Simulation summary

Y3WO7 (space group Cmcm) | r2SCAN+U | volumetric mass density: 6.50 g/cm3 | energy relative to the most stable decomposition products: 15 meV per atom
tetragonal CuZr2Sb3(001) surface (space group P-4m2, No. 115) | r2SCAN+rVV10 | surface energy σ: 0.89 J m⁻²
orthorhombic AgPS (space group Pnma, No. 62) | r2SCAN+U | modulus of elasticity in shear: 19 GPa | Young's modulus: 51 GPa
cubic Ga3Zr3C (space group Fd-3m, No. 227) | DFT-r2SCAN | modulus of elasticity in shear: 71 GPa | Young's modulus: 181 GPa
Cu2GaO2(BO3) (space group P21/c) | r2SCAN+U | ΔEf: -1.71 eV atom⁻¹
tetragonal Sc3Si2 (space group P4/mbm, No. 127) | G₀W₀@r2SCAN | excited-electron lifetime at 2 eV from one-shot GW: 3.6 fs | single-shot GW inelastic MFP of excited electrons at 2 eV: 0.9 nm | single-shot GW inelastic MFP of excited electrons at 5 eV: 0.2 nm | τh at 2 eV (G₀W₀): 3.7 fs | G0W0 hole inelastic mean free path at 2 eV: 1.4 nm
triclinic V3CaO8 (space group P-1, No. 2) | r2SCAN+U | mean atomic volume: 12.6 Å3/atom
ilmenite cadmium metatitanate | HSE06 with spin-orbit coupling, on the junction's k-mesh | calculated Eg of the junction material (with SOC): 4.65 eV
tetragonal GaInAg2Se4 (space group I-4, No. 82) | r2SCAN+rVV10 | ΔEf: -0.50 eV atom⁻¹
cubic PdSc (space group Fm-3m, No. 225) | DFT-r2SCAN | current spin polarization P (majority minus minority): 0.00 % | smallest unscreened plasma frequency for any polarisation direction: 5.46 eV | largest plasma energy ħω_p along any direction: 5.46 eV | ρλ figure of merit: 9.5 10⁻¹⁶ Ω m² | best-axis resistivity scaling figure of merit ρ0 × λ: 9.5 10⁻¹⁶ Ω m² | resistivity times electron mean free path along the axis where the product is largest: 9.5 10⁻¹⁶ Ω m²
monoclinic CrAl2Li3O6 (space group C2/m, No. 12) | r2SCAN+U | net magnetization: 0.00 μB/atom
orthorhombic Bi2Ac3Te (space group Immm, No. 71) | r2SCAN+rVV10 | mean atomic volume: 39.4 Å3/atom